Computed values

Crystal, Symmetry, Case, Functional, Remark, dNN(Ge–P) at q = 0 [Å], "Δr(Ge) from the lattice site, q = 0 [Å]"
Al3InP4, P-43m, "Ge(In) center, an ordered alloy", r2SCAN, this charge state isn't settled, 2.45, 0.00